wurtzite AlN alloyed with Ca and Zr at 8.33% and 8.33% of the cation sites, respectively ((0001) film at -3% biaxial strain, one quasi-random Al40Ca4Zr4N48 cell, single domain) was studied in r2SCAN (remark: not checked against measurements), where its piezoelectric constant e33 equals 1.01 C/m², its piezoelectric constant e31 equals -0.75 C/m², its piezoelectric constant e15 equals -0.60 C/m² and its piezoelectric constant e31,f of a clamped film equals -1.09 C/m².
Within HSE06 on r2SCAN+rVV10 geometries, Ce-substituted Hf$_{0.5}$Zr$_{0.5}$O$_2$ with the tetragonal P42/nmc structure and an Ce cation fraction of 6.25% (clamped to the polar phase's (001) plane at -1% biaxial strain, in its own lowest orientation, one quasi-random Hf15Zr15Ce2O64 cell) (remark: not checked against measurements) is found to have a theoretical band gap (counting any defect levels) of 4.31 eV.
Within harmonic transition-state theory on r2SCAN+rVV10//rev-vdW-DF2, the reaction Mo(C6H6)2* → Mo(cyclo[CCHCHCHCHCH])(C6H6)* + H* on Mo(110) precovered with 11.4 H per nm² (1.75 nm² cell) (remark: the same calculation in rev-vdW-DF2 missed its lab check on clean surfaces' barriers; the barrier may be too high, as the path starts above the reactants' lowest state; any barrier to entering the layer is left out; may be too fast, as any rise to the separated fragments isn't counted) is found to have a log10 of the reaction probability per collision from the gas (300 °C, if the layer doesn't block it) of 0.0.
gaseous AlOF⁺ (doublet, cation of: fluorooxoaluminium) was studied in ωB97X-D3(BJ), where its Hirshfeld charge on the Al atom equals 1.31 e, its Hirshfeld charge on the O atom equals -0.12 e, its Hirshfeld charge on the F atom equals -0.19 e, its Hirshfeld spin population on the Al atom equals 0.07, its Hirshfeld spin population on the O atom equals 0.93 and its Hirshfeld spin population on the F atom equals 0.00.
SiH$_3$-covered Cu(111) (0.9 nm² cell) was studied in RPBE//rev-vdW-DF2, where its mean formation energy per adsorbate (1.1 per nm², against SiH4(g) and H2(g)) equals -0.03 eV, its mean formation energy per adsorbate (2.2 per nm², against SiH4(g) and H2(g)) equals -0.04 eV, its mean formation energy per adsorbate (3.3 per nm², against SiH4(g) and H2(g)) equals -0.06 eV, its mean formation energy per adsorbate (4.4 per nm², against SiH4(g) and H2(g)) equals -0.05 eV, its mean formation energy per adsorbate (5.5 per nm², against SiH4(g) and H2(g)) equals 0.05 eV and its mean formation energy per adsorbate (6.7 per nm², against SiH4(g) and H2(g)) equals 0.23 eV.
Al(CH$_3$CH(CH$_2$)CH$_3$)F$_2$ fragment on the aluminum/Ir-terminated IrAl(110) surface was studied in rev-vdW-DF2, where its zero-point energy change on adsorption equals 0.01 eV, its net Bader charge on the adsorbate equals -0.30 e, its work function change on adsorption (one adsorbate per 1.02 nm²) equals -0.14 eV and its highest harmonic wavenumber of the adsorbate equals 3001 cm-1.
The P$_{Hf}$ defect in monoclinic hafnium oxide (charge +1, atom: O with 1 P at 1.56 Å and 2 Hf at 2.26 to 2.27 Å, 1.6 Å from the defect) was studied in PBEsol ΔSCF on r2SCAN geometries (remark: such values missed their lab check), where its core-level O 1s binding-energy shift (relative to the same site in the perfect crystal) equals 2.10 eV and its core-level O 1s binding-energy shift (relative to the mean over O's sites in the perfect crystal) equals 1.86 eV.
gaseous Ru(CO)2(NH3) (name: amminedicarbonylruthenium) was studied in binary-encounter-Bethe (BEB) theory on Hartree-Fock orbitals with an ωB97M-V threshold (remark: not checked against measurements; Hartree-Fock's electronic state may differ from DFT's), where its peak total electron-impact ionization cross section equals 15.2 Å² and its electron energy at the peak of the ionization cross section equals 82 eV.
A Zn atom (neighbours O at 1.87, 1.87, 1.99 and 2.38 Å; nearest metal Zn at 2.75 Å; 4.68 Å from the defect) at an O vacancy (charge +1; the missing O was bonded to 1 Ga and 2 Zn; nearest metals Ga at 1.9 Å, Zn at 2.2 Å, Zn at 2.3 Å, Zn at 3.3 Å and Zn at 3.4 Å) in amorphous Ga-Zn-O with Ga:Zn = 1:2 was studied in HSE06 on r2SCAN geometries (remark: a learned potential made the glass; this form is never the stable one in HSE06), where its net s spin on the atom (in its PAW sphere) equals 0.006 electrons, its net p spin on the atom (in its PAW sphere) equals 0.004 electrons and its net d spin on the atom (in its PAW sphere) equals 0.000 electrons.
Within r2SCAN, a Zn atom (bonded to 4 O; 3.58 Å from the defect) (the lower in coupling of 2 such) at interstitial H (charge -1; as H on metal; nearest metals Ga at 1.7 Å, In at 2.0 Å, In at 2.4 Å, In at 3.2 Å and Ga at 3.4 Å) in low-density a-InGaZnO$_4$ (ρ = 4.75 g/cm³) (remark: such values missed their lab check; a learned potential made the glass; usually not the lowest form at this charge) is found to have a quadrupole coupling C_Q of ⁶⁷Zn of 17.4 MHz and a field-gradient asymmetry η of 0.42.
Within r2SCAN-D4//ωB97X-D3(BJ), the complex of Ga(C$_2$H$_5$)$_2$Cl with SiH$_2$ClCH$_2$CH$_3$ formed when Ga(C$_2$H$_5$)$_3$ and SiH$_2$Cl$_2$ exchange ligands in the gas phase (singlet) (remark: not checked against measurements) is found to have an enthalpy at 298 K relative to the separated reactants of -109.7 kJ/mol.
Within rev-vdW-DF2, CCCC adsorbed on NiAl(110) exposing both Al and Ni atoms is found to have a shortest bond from adsorbate C to surface Al of 1.99 Å, a shortest bond from adsorbate C to surface Ni of 2.05 Å and a longest C-C bond length within the adsorbate of 1.35 Å.
gaseous N2H2 (name: diazene) was studied in r2SCAN-D4//ωB97X-D3(BJ), where its adiabatic ionization energy equals 9.32 eV.
Within HSE06 on r2SCAN+rVV10 geometries, a GaS/CuInP$_2$S$_6$ heterostructure (monolayer on polar monolayer) (√3×√3 on 1×1 cells, rotated by 30°, the polar layer strained to fit, the polar layer's dipole away from GaS, which lies on its side without the Cu) (remark: not checked against measurements) is found to have a valence band maximum relative to the vacuum above (at 0.47 of the way from Γ to M in the supercell's folded zone) of -6.734 eV, a share of the valence band maximum on layer 1 from the bottom of 7 %, a share of the valence band maximum on layer 2 from the bottom of 93 %, a conduction band minimum relative to the vacuum above (at Γ in the supercell's folded zone) of -4.472 eV, a share of the conduction band minimum on layer 1 from the bottom of 98 % and a share of the conduction band minimum on layer 2 from the bottom of 2 %.
Within B2GP-PLYP-D3(BJ)//ωB97X-D3(BJ), the gas-phase dissociative electron attachment e⁻ + Hf(MeCp)Me → HfMe + MeCp⁻ (remark: not checked against measurements) is found to have a thermochemical threshold energy at 0 K of 2.77 eV.
gaseous Nb(O)H (name: hydridooxoniobium) was studied in ωB97M-V without VV10//ωB97X-D3(BJ) (remark: not checked against measurements), where its mean static electronic polarizability equals 10.4 Å³.
the reaction 7 Al(CH3CH(CH2)CH3)3(g) + TiCl4(g) → Al3Ti(s) + 4 Al(CH3CH(CH2)CH3)2Cl(g) + 13 CH3C(CH2)CH3(g) + 13/2 H2(g) was studied in r2SCAN+rVV10//rev-vdW-DF2 (remark: this method missed its lab check, putting depositions too far uphill), where its electronic reaction energy equals 8.50 eV, its reaction free energy with each gas at 1 bar (200 °C) equals -4.39 eV, its reaction free energy with each gas at 1 bar (300 °C) equals -6.69 eV and its reaction free energy with each gas at 1 bar (400 °C) equals -9.00 eV.
Within ωB97M-V//ωB97X-D3(BJ), O⁻ formation from gaseous YOCl by electron-induced ion-pair dissociation, leaving YCl⁺ (remark: not checked against measurements) is found to have a thermochemical threshold energy at 0 K of 11.62 eV.
the CH$_3$NC(CH$_2$)NCH$_3$* → CH$_3$NC(CH$_2$)NCH$_2$* + H* step on the Si-terminated RhSi(011) slab (MnP prototype, axes b < a < c) was studied in RPBE//rev-vdW-DF2 (remark: not checked against measurements), where its reaction energy (each species adsorbed separately) equals 0.70 eV.
Within transition-state theory on ωB97M-V//r2SCAN+rVV10, the reaction AlMe3 → AlC2H6* + CH3* (AlMe3 = trimethylaluminium) on OH-terminated amorphous SiO$_2$ (4.1 OH nm⁻²) (1.45 nm² cell, gas at 10 Pa) (remark: r2SCAN+rVV10 missed its lab check on sticking probabilities; one patch of a glass that a learned potential made; the slab has a lower form; with estimated vibrations) is found to have a log10 of the net rate per site in s⁻¹, ignoring competing reactions (150 °C) of -19.9, a log10 of the net rate per site in s⁻¹, ignoring competing reactions (250 °C) of -16.3, a log10 of the net rate per site in s⁻¹, ignoring competing reactions (350 °C) of -13.9 and a log10 of the net rate per site in s⁻¹, ignoring competing reactions (450 °C) of -12.1.
Within RPBE//r2SCAN+rVV10, the reaction Ge2H6(g) → GeH3* + GeH3* (dissociative adsorption; GeH3 goes to the Si atom and GeH3 to the Ge atom) at the two atoms of one dimer (bare Si and bare Ge) on otherwise hydrogen-terminated Si(001) 2x1 surface (2.36 nm² cell) (remark: not checked against measurements) is found to have an adsorption energy before reaction (negative if bound) of 0.05 eV and a reaction energy (from the separated reactants to the product, at the best site found) of -1.54 eV.
the gas-phase dissociative ionization e⁻ + MoO2(OMe) → MoO(OMe) + O⁺ + 2 e⁻ was studied in CCSD(T)//ωB97X-D3(BJ) (remark: not checked against measurements; a large triples correction), where its thermochemical threshold energy at 0 K equals 19.91 eV.
The S$_{O}$ defect in HZO (space group P$\bar{1}$, triclinic) (an ordered alloy, on the 2i site with 1 Hf + 2 Zr + 1 O neighbours at a mean 2.20 Å) was studied in DD-RSH-CAM (remark: this charge state isn't settled), where its distance from the S atom to its nearest neighbour, Hf (charge 0) equals 2.38 Å, its displacement of the S atom from the lattice site (charge 0) equals 0.78 Å, its distance from the S atom to its nearest neighbour, Hf (charge -2) equals 2.38 Å and its displacement of the S atom from the lattice site (charge -2) equals 1.16 Å.
Within binary-encounter-Bethe (BEB) theory on Hartree-Fock orbitals with an ωB97M-V threshold, gaseous AlBr3(py) (name: tribromo(pyridine)aluminium) (remark: not checked against measurements) is found to have a total electron-impact ionization cross section at 10 eV of 0.0544 Å², a total electron-impact ionization cross section at 12 eV of 1.27 Å², a total electron-impact ionization cross section at 15 eV of 5.01 Å², a total electron-impact ionization cross section at 20 eV of 10.8 Å², a total electron-impact ionization cross section at 30 eV of 18.6 Å² and a total electron-impact ionization cross section at 50 eV of 24.6 Å².